DFT results

amorphous HfO2 with 6.7 OH per nm², surface Hf atom (bonded to 6 O, and to Cl of the adsorbate; 3.1 Å below the adsorbate-free surface's top heavy atom) beside the adsorbed product of the step O-H* + ZrCl4 → O-ZrCl3* + HCl, coverage 0.84 per nm²
functional: PBEsol ΔSCF on r²SCAN+rVV10 geometries
remark: its lab check passed, but had no case like this; one small patch, and a learned potential made the glass; its calibration, in a metal, may not carry over; the product may have lower forms; less sure for a transition metal in a compound
Hf 4f7/2 core ionization energy (relative to the vacuum level of the surface with no adsorbate, calibrated using one experimental peak): 20.66 eV